Calculations on ordered MgS₀.₅Te₀.₅ (space group R3m, rhombohedral) (strained +4.5% in shear between [1-100] and [0001]) with PET-OMat-S (machine-learned potential) yield a strain energy per atom of 2.120 meV per atom and a shear stress τ of 0.514 GPa. Calculations on KLa2NbO6 (space group C2/m) (-2% biaxial strain in the (001) plane) with PET-MAD-S 1.6 (machine-learned potential) yield a strain energy per atom of 7.881 meV per atom and a mean biaxial stress (tension positive) of -4.091 GPa. Calculations on C₂Mg (space group P4₂/mnm, tetragonal) (+1.6% biaxial strain in (110), no Poisson relaxation) with DFT (PBEsol) yield a strain energy per atom of 3.577 meV per atom and a mean biaxial stress (tension positive) of 3.056 GPa. With OFR2, we obtain for Si2N2O (space group Cmc21) (-0.8% biaxial strain in the (100) plane) a strain energy per atom of 1.414 meV per atom and a mean biaxial stress (tension positive) of -2.019 GPa. With PET-OMAD-S (machine-learned potential), we obtain for Au₂In₂Sb (space group P-3m1, trigonal) (-4.5% axial strain along [11-20] at fixed cross-section) a strain energy per atom of 12.42 meV per atom and a uniaxial stress (tension positive) of -3.885 GPa. With DFT (PBEsol), we obtain for N₂W (space group P-6m2, hexagonal) (ε_biax = -1.2% in the (10-10) plane) a strain energy per atom of 7.771 meV per atom and a mean biaxial stress (tension positive) of -11.20 GPa. With PET-OMat-S (machine-learned potential), we obtain for BeMgS₄Zn₂ (space group P-42m, tetragonal) (ε_biax = -0.5% in the (100) plane) a strain energy per atom of 0.280 meV per atom and a mean biaxial stress (tension positive) of -0.470 GPa. With BEEF-vdW, we obtain for BeCd₃S₂Se₂ (space group R3m, rhombohedral) (ε_biax = +1% in the (10-10) plane) a strain energy per atom of 1.067 meV per atom and a mean biaxial stress (tension positive) of 0.808 GPa. With GFN1-xTB (tight binding), we obtain for ordered In₀.₈Ga₀.₂P₀.₆As₀.₄ (space group R3m, rhombohedral) (+3% axial strain along [11-20] at fixed cross-section) a strain energy per atom of 6.368 meV per atom and a uniaxial stress (tension positive) of 2.613 GPa. Calculations on HfZrO (space group P3m1) (+1.2% shear strain between [0001] and [1-100]) with MACE-MPA-0 (machine-learned potential) yield a strain energy per atom of 0.547 meV per atom and a shear stress τ of 0.914 GPa. Calculations on FeGeK₂Te₄ (space group I-42m, tetragonal) (+1% axial strain along [001] at fixed cross-section) with SevenNet-l3i5+D3(BJ) (machine-learned potential) yield a strain energy per atom of 0.390 meV per atom and a uniaxial stress (tension positive) of 0.406 GPa. With optB88-vdW, we obtain for Ca₂O₈Sn₃ (space group C2/m, monoclinic) ([010] axis strained uniaxially by -1%) a strain energy per atom of 0.719 meV per atom and a uniaxial stress (tension positive) of -1.594 GPa. Calculations on O₂Ti(B) (strained +1.5% in shear between [001] and [010]) with rigid-ion Morse (force field) (remark: doubtful: it relaxed to a cell whose proportions differ from the given one's by over 8%) yield a strain energy per atom of 0.766 meV per atom and a shear stress τ of 1.313 GPa. With SevenNet-l3i5 (machine-learned potential), we obtain for CuInGeS4 (space group I-4) (+1% biaxial strain in the (100) plane) a strain energy per atom of 0.772 meV per atom and a mean biaxial stress (tension positive) of 0.530 GPa. With MACE-MPA-0 (machine-learned potential), we obtain for MgZnCuInS4 (space group I-4) (+4.5% shear strain between [001] and [110]) a strain energy per atom of 4.933 meV per atom and a shear stress τ of 1.609 GPa. With DFT-LDA, we obtain for Mg₃STe₂ (space group Cc, monoclinic) (ε_biax = -1.5% in the (001) plane) a strain energy per atom of 3.156 meV per atom and a mean biaxial stress (tension positive) of -1.185 GPa.